Simulation summary

According to rev-vdW-DF2//r²SCAN+rVV10, the reaction O-AlEt2* + H2 → O-AlHEt* + C2H6 (co-reactant's ligand exchange; following O-H* + AlEt3 → O-AlEt2* + C2H6; the grafted Al is bonded to one O and one OH of the surface) on α-cristobalite SiO₂(101) at a hydroxyl coverage of 4.9 nm⁻² (one OH per silanol Si) (1.63 nm² cell) (remark: r2SCAN+rVV10 missed its lab check on barriers; includes a rearrangement after desorption) has an overall barrier (largest rise from any state to a later one, desorption included) of 1.58 eV.